DFT results

reaction of IrH(PF3)4(g) with 1/2 HCOOH(g) to give Ir(s), 4 PF3(g), 1/2 HCHO(g) and 1/2 H2O(g) by ωB97M(2) with measured sublimation enthalpies (remark: the same calculation in ωB97M-V missed its lab check) => enthalpy change of the reaction at 298 K 3.23 eV